alpha-GeSe (Pnma) by r2SCAN+rVV10 => mean electron effective mass 0.25 electron masses
ZrSn₃S₇Se (R3m) by r2SCAN => volume 24.2 Å³ per atom